Computed values

crystal & space group & system & functional & closest separation of the Ga atom pair [Å] \\
\hline
Sc3Hf9Al22Ga2 & P1 & middle pair & r2SCAN & 4.554 \\
Ir-Cu-Al-Ga compound Ir6Cu6Al11Ga & P1, No. 1 & near configuration & r2SCAN & 2.960 \\
Pt2Au4GaSn5 & P1 & far pair & r2SCAN & 5.446 \\